compound, case, theory, remark, ¹⁷O quadrupole coupling constant (C_Q) [MHz]
amorphous InGaZnO4 (cooled at 3 K/ps), "O atom (bonded to 1 In, 1 Ga and 2 Zn; 2.49 Å from the defect) at an O vacancy holding two H (charge +2; as one H on metal and a hydroxyl; the missing O was bonded to 3 Ga; nearest metals Ga at 1.6 Å, Ga at 2.1 Å, Ga at 2.7 Å, Ga at 2.9 Å and In at 3.4 Å)", HSE06 on r²SCAN geometries, such values missed their lab check; a learned potential made the glass; includes a lasting rearrangement of the glass, -3.66